DFT results

When Ba3Au2In4 (100) (space group C2/m, No. 12) (half a plane of In termination above Ba) is calculated with r²SCAN, the workfunction is 2.62 eV.

When YPt2 (111) (space group Fd-3m, No. 227) (half a plane of Y termination above Pt) is calculated with r²SCAN, the workfunction is 3.85 eV.

We ran r²SCAN on the (20-1) surface of Cu2CdSnSeS3 (space group Cm) (ending in CdSnS2 over Cu2SeS) and found that its workfunction is 5.13 eV.

We ran r²SCAN on Ti6In2O (100) (space group C2/m, No. 12) (TiIn termination above 2 Ti) and found that its workfunction is 4.31 eV.

When Ir6Sn5B2 (11-20) (space group P-62m, No. 189) (Sn2B2 termination above 4 Ir) is calculated with r²SCAN, the workfunction is 4.60 eV.

We ran r²SCAN on the (101) surface of LaTiNbIr2 (space group I-4m2) (ending in La over Nb) and found that its workfunction is 2.75 eV.

We ran r²SCAN on the (100) surface of Mg4Ir7As6 (space group Im-3m) (ending in half a plane of Mg4Ir2 over As) and found that its workfunction is 3.93 eV.

We ran r²SCAN on ordered NiGe0.75Si0.25 (100) (space group Pm, No. 6) (half a plane of Ge termination above Ge and 2 Ni) and found that its workfunction is 4.80 eV.

We ran r²SCAN on A15 Cr3Ir (111) (half a plane of Ir termination above 3 Cr) and found that its workfunction is 4.10 eV.

When NdMn2Si2 (001) (space group I4/mmm, No. 139) (Nd termination above Si) is calculated with r²SCAN, the workfunction is 2.54 eV.

We ran r²SCAN on V6Ga2C (001) (space group I4/mmm, No. 139) (V termination above 2 Ga) and found that its workfunction is 3.80 eV.

We ran r²SCAN+rVV10 on AgCuPSe4 (101) (space group I-4, No. 82) (half a plane of Se termination above Se and Cu) and found that its workfunction is 5.36 eV.

We ran r²SCAN on GaTi3N2 (10-11) (space group P63/mmc, No. 194) (Ti termination above N, Ga (out of GaN), Ti, Ti, Ti, N (out of GaN) and N) and found that its workfunction is 3.35 eV.

When ytterbium nickel borocarbide (101) (space group I4/mmm, No. 139) (Yb termination above Ni) is calculated with r²SCAN, the workfunction is 2.45 eV.

We ran r²SCAN on ZrAu3 (021) (space group Pmmn, No. 59) (ZrAu3 termination above ZrAu3) and found that its workfunction is 4.51 eV.

When Sc4C (10-11) (space group P-3m1, No. 164) (Sc termination above Sc and C) is calculated with r²SCAN, the workfunction is 2.87 eV.

When Ti6Al2N (10-10) (space group P-3m1, No. 164) (TiAl termination above 2 Ti) is calculated with r²SCAN, the workfunction is 4.25 eV.

We ran r²SCAN on CoRh2Se4 (100) (space group C2/m, No. 12) (2 Se termination above Rh) and found that its workfunction is 5.90 eV.

When neodymium monobismuthide (111) (space group Fm-3m, No. 225) (half a plane of Bi termination above Nd) is calculated with r²SCAN+rVV10, the workfunction is 4.74 eV.

When the (110) surface of BiNiSe (space group P213) (ending in half a plane of Se over Ni) is calculated with r²SCAN, the workfunction is 4.82 eV.

When Ca5Ni15B4 (10-11) (space group P63/mmc, No. 194) (CaNi termination above B) is calculated with r²SCAN, the workfunction is 3.62 eV.

We ran r²SCAN on the (001) face of iridarsenite (iridium diarsenide) (space group P21/c, No. 14) (As termination above As and Ir) and found that its workfunction is 4.85 eV.

When shandite-type Co3In2S2 (10-11) (S termination above Co2In) is calculated with r²SCAN, the workfunction is 5.32 eV.

When Sr2GdO4 (010) (space group Pbam, No. 55) (O termination above Gd) is calculated with r²SCAN, the workfunction is 5.00 eV.